Calculated properties

thermal ALD MoSi2 grown on Si-terminated (112) tetragonal MoSi2 with Mo(N(CH3)2)4 and SiH2I2 dosed in that order, doses: 10 Pa for 2 s then 100 Pa for 10 s, with 5 s purges by a mean-field microkinetic model on r²SCAN+rVV10//rev-vdW-DF2 (worse than guessing on published processes) (remark: this model missed its lab check; growth from the precursor alone may be false; the model has no sink for the precursor's carbon, so any that stays limits growth; unlimited, CVD-like growth from an endless supply of gas, off the film's composition) => net growth per cycle (GPC) of Mo at 400 °C 1100 atoms/nm², net growth per cycle (GPC) of Si at 400 °C 0.049 atoms/nm²